First-principles data

Within DFT (PBEsol), the vanadium sulfide VS₂ (Pbcn) is found to have a volume of 15.7 Å³/atom. MgNi4S6 (R-3) was studied in DFT (PBEsol), where its volume equals 14.2 Å³/atom.